{"formula": "orthorhombic TiSnAs2Se2", "sg": "Imm2", "xc": "DFT-PBE", "density of states within about 0.2 eV of the Fermi level [states/eV per atom]": 0.692}
{"formula": "willemite-II Si3N4", "xc": "rVV10", "calculated band gap [eV]": 4.2, "observed": "Si3N4 (amorphous): band gap = 5.0 eV (approximate value)"}
{"formula": "WMoSe4", "case": "sheet", "xc": "DFT-r2SCAN", "ionization energy [eV]": 5.4}
{"formula": "InAlAsSb", "sg": "R3m", "xc": "DFT (LDA)", "volume [Å³/atom]": 28}